Simulation summary

We ran DFT (r2SCAN) on LuScRu2 [Fm-3m] and found that its crystal density is 10.14 g cm⁻³, its energy relative to competing phases is 8 meV/atom, its cohesive energy (E_coh) is 5.71 eV atom⁻¹ and its DOS at the Fermi level is 0.75 per eV per atom.
We ran DFT (r2SCAN) on Ir3Mg2As [P63/mmc, no. 194] and found that its average volume per atom is 15.9 Å³ per atom.
We ran PBEsol, from the optical spectrum on CuSrSi [P-6m2, no. 187] (wavelength: 555, thickness: 10) and found that its plasma frequency of the Drude term is 4.88 eV.
When NiKO2 [I-42d, no. 122] is calculated with r2SCAN+U, the theoretical electronic band gap is 1.83 eV.
We ran an optimally tuned hybrid (PBE-based) on HgRaTeS [Cmc21, no. 36] and found that its tuned percentage of short-range HF exchange is 29.7 % and its spread of the Wannier function used for tuning is 3.47 Å².
We ran isotropic Eliashberg theory in PBEsol on Mo2AlB [P63/mmc] and found that its isotropic Eliashberg Tc is 0.2 K.
When SbAsP [P-3m1, no. 164] is calculated with DFT (r2SCAN), the average volume per atom is 26.2 Å³ per atom.
We ran r2SCAN+rVV10 on CrAcS3 [R-3c, no. 167] and found that its largest principal effective mass of holes is 0.42 m0, its VB1–VB2 splitting at the VBM is 0.65 eV, its minimum energy separation to the next conduction band for states near the CBM is 0.00 eV and its minimum splitting between the top two valence bands near the VBM is 0.56 eV.